Simulation summary

A S interstitial in rhombohedral TiHf4N5 (R-3m) was studied in DFT-r2SCAN, where its ΔV_rel(S_i) equals 24.8 Å³ and its change in total magnetization of the cell upon insertion of one S atom equals 0.00 Bohr magnetons.
Within DFT-r2SCAN, interstitial S in Hf4N5 (I4/m) is found to have a ΔV_rel(S_i) of 11.9 Å³ and a change in total magnetization of the cell upon insertion of one S atom of 0.00 Bohr magnetons.
Within DFT-r2SCAN, a S interstitial in triclinic Ir2Co13 (P-1) is found to have a ΔV_rel(S_i) of 12.7 Å³ and a change in total magnetization of the cell upon insertion of one S atom of -1.61 Bohr magnetons.
A S interstitial in cubic Cu3Zr3O (Fd-3m) was studied in DFT-r2SCAN, where its ΔV_rel(S_i) equals 14.5 Å³ and its change in total magnetization of the cell upon insertion of one S atom equals 0.00 Bohr magnetons.